Sc2YLaS4 in P2/m by r²SCAN → 450 nm reflectance 20 %, 550 nm reflectance 55 %, 633 nm reflectance 74 %, 650 nm reflectance 77 %
ε-TiH2 in I4/mmm by r²SCAN → 450 nm reflectance 49 %, 550 nm reflectance 53 %, 633 nm reflectance 55 %, 650 nm reflectance 55 %
simple cubic As by r²SCAN → 450 nm reflectance 94 %, 550 nm reflectance 94 %, 633 nm reflectance 93 %, 650 nm reflectance 93 %
Zn2Ca3 in P42/mnm by r²SCAN → 450 nm reflectance 59 %, 550 nm reflectance 73 %, 633 nm reflectance 76 %, 650 nm reflectance 76 %
Rh4SrB in P6/mmm by r²SCAN → 450 nm reflectance 60 %, 550 nm reflectance 63 %, 633 nm reflectance 62 %, 650 nm reflectance 62 %
SrRh3BAs in Cmcm by r²SCAN → 450 nm reflectance 43 %, 550 nm reflectance 51 %, 633 nm reflectance 51 %, 650 nm reflectance 51 %
AgRh2Mg3Y3 in P-62m by r²SCAN → 450 nm reflectance 60 %, 550 nm reflectance 60 %, 633 nm reflectance 58 %, 650 nm reflectance 58 %
Al2Au3Mg3 in P63/mcm by r²SCAN → 450 nm reflectance 71 %, 550 nm reflectance 74 %, 633 nm reflectance 74 %, 650 nm reflectance 75 %
Sn3Mg2Sc in Cmmm by r²SCAN → 450 nm reflectance 64 %, 550 nm reflectance 61 %, 633 nm reflectance 66 %, 650 nm reflectance 67 %
PbSr2Ge2 in Cmmm by r²SCAN → 450 nm reflectance 42 %, 550 nm reflectance 39 %, 633 nm reflectance 38 %, 650 nm reflectance 38 %
AlNi2La in Pmmn by r²SCAN → 450 nm reflectance 53 %, 550 nm reflectance 54 %, 633 nm reflectance 58 %, 650 nm reflectance 59 %
IrCo in P-6m2 by r²SCAN → 450 nm reflectance 69 %, 550 nm reflectance 69 %, 633 nm reflectance 68 %, 650 nm reflectance 69 %
HfIn2S3 in P21/m by r²SCAN+rVV10 → 450 nm reflectance 38 %, 550 nm reflectance 41 %, 633 nm reflectance 39 %, 650 nm reflectance 39 %
In9Ag2Ba3 in Immm by r²SCAN → 450 nm reflectance 62 %, 550 nm reflectance 63 %, 633 nm reflectance 62 %, 650 nm reflectance 62 %
Zn3Sc4Si in R-3m by r²SCAN → 450 nm reflectance 49 %, 550 nm reflectance 51 %, 633 nm reflectance 53 %, 650 nm reflectance 53 %
CrNbTa2 in P4/mmm by r²SCAN → 450 nm reflectance 53 %, 550 nm reflectance 53 %, 633 nm reflectance 56 %, 650 nm reflectance 57 %
BaZn2Sn2 in P4/nmm by r²SCAN → 450 nm reflectance 59 %, 550 nm reflectance 56 %, 633 nm reflectance 52 %, 650 nm reflectance 51 %
Sn3Pt4YSr2 in P-4m2 by r²SCAN → 450 nm reflectance 41 %, 550 nm reflectance 49 %, 633 nm reflectance 49 %, 650 nm reflectance 48 %
RhSrGe in P213 by r²SCAN → 450 nm reflectance 53 %, 550 nm reflectance 54 %, 633 nm reflectance 54 %, 650 nm reflectance 54 %
Ga3Ni2Y in P6/mmm by r²SCAN → 450 nm reflectance 43 %, 550 nm reflectance 45 %, 633 nm reflectance 52 %, 650 nm reflectance 51 %
Pd3Ga7 in Im-3m by r²SCAN → 450 nm reflectance 65 %, 550 nm reflectance 63 %, 633 nm reflectance 67 %, 650 nm reflectance 67 %
Bi2In3Ca in C2/c by r²SCAN+rVV10 → 450 nm reflectance 72 %, 550 nm reflectance 74 %, 633 nm reflectance 75 %, 650 nm reflectance 75 %
Zn2Au2Mg2Ca in R-3m by r²SCAN → 450 nm reflectance 49 %, 550 nm reflectance 75 %, 633 nm reflectance 77 %, 650 nm reflectance 78 %
GaIrNiHf in I-4m2 by r²SCAN → 450 nm reflectance 49 %, 550 nm reflectance 60 %, 633 nm reflectance 57 %, 650 nm reflectance 56 %